Calculated properties

Compound, Symmetry, Functional, Calculated band-gap energy [eV]
orthorhombic GeClF3, "Cmc2_1, #36", r2SCAN+rVV10, 5.19
monoclinic Cu16Zn8ZrSi7S32, "Cm, #8", r2SCANh, 2.41
calcite-type ZnCO3, -, HSE06, 5.83
triclinic Zr4Mo7TeO32, "P1, #1", r2SCANh, 4.07